Simulation summary

r2SCAN run on Mg4Zr5 (space group I4/mmm) finished: DOS at E_F = 0.76 per eV per atom
r2SCAN run on Mg₆AuZn₅ (space group P2/m, monoclinic) finished: ε′(633 nm) = -32, absorptive part ε_2 of the complex permittivity for 633 nm light = 9.7
r2SCAN run on Ca₅RhPd₂ (space group Pbam, orthorhombic) finished: shortest Ca–Rh bond length = 2.75 angstrom, shortest Ca–Pd bond length = 3.01 angstrom
r2SCAN run on ScMgCu₂Ga₂ (space group P-3m1, trigonal) finished: absolute value of eQV_zz/h at the magnesium nucleus = 4.59 MHz, highest pure quadrupole resonance frequency of magnesium = 1.38 MHz, V_zz(Cu) = 4.89 ×10²¹ V/m², (V_xx − V_yy)/V_zz at the Cu site = 0.00, absolute value of eQV_zz/h at the copper nucleus = 26.0 MHz, highest pure quadrupole resonance frequency of copper = 13.0 MHz
r2SCAN run on La2Pt (space group C2/m) finished: formation energy from the elements = -0.88 eV atom⁻¹
r2SCAN shifted to the HSE06 gap run on LaBiO₂Cl₂ (space group P4mm, tetragonal) finished: long-wavelength limit of the optical refractive index n_∞ = 2.17, optical permittivity ε_opt = 4.69, real refractive index (589 nm) = 2.23, long-wavelength refractive-index anisotropy = 0.081, optical birefringence at 589 nm = 0.087, V_d = 25
r2SCAN+U+rVV10 run on CrVO₂Br₂ (space group Pmm2, orthorhombic) finished: shortest Cr–O bond length = 1.97 angstrom, shortest V–O bond length = 1.98 angstrom, shortest Cr–Br bond length = 2.48 angstrom, shortest V–Br bond length = 2.52 angstrom
r2SCAN run on Cs₂Bi₂Al₂O₇ (space group P-3m1, trigonal) finished: theoretical direct gap E_g^dir = 3.95 eV, theoretical E_g^SOC = 3.75 eV